Calculated properties

CrSO<sub>4</sub>·3H<sub>2</sub>O (space group Cc, No. 9)
functional: r2SCAN+U
single-axis rms displacement u<sub>rms</sub> (Cr, 298 K): 0.109 Å
single-axis rms displacement u<sub>rms</sub> (H, 298 K): 0.182 Å
single-axis rms displacement u<sub>rms</sub> (S, 298 K): 0.103 Å
single-axis rms displacement u<sub>rms</sub> (O, 298 K): 0.139 Å

CaGe2NbO7 (space group C2)
functional: r2SCAN
single-axis rms displacement u<sub>rms</sub> (Ca, 298 K): 0.111 Å
single-axis rms displacement u<sub>rms</sub> (Ge, 298 K): 0.071 Å
single-axis rms displacement u<sub>rms</sub> (Nb, 298 K): 0.066 Å
single-axis rms displacement u<sub>rms</sub> (O, 298 K): 0.101 Å

NH<sub>4</sub>VO(PO<sub>4</sub>)·H<sub>2</sub>O (space group P2<sub>1</sub>, No. 4)
functional: r2SCAN+U+rVV10
single-axis rms displacement u<sub>rms</sub> (N, 298 K): 0.134 Å
single-axis rms displacement u<sub>rms</sub> (H, 298 K): 0.195 Å
single-axis rms displacement u<sub>rms</sub> (V, 298 K): 0.101 Å
single-axis rms displacement u<sub>rms</sub> (P, 298 K): 0.101 Å
single-axis rms displacement u<sub>rms</sub> (O, 298 K): 0.125 Å

Nb2O5 (space group P212121)
functional: r2SCAN
single-axis rms displacement u<sub>rms</sub> (Nb, 298 K): 0.074 Å
single-axis rms displacement u<sub>rms</sub> (O, 298 K): 0.099 Å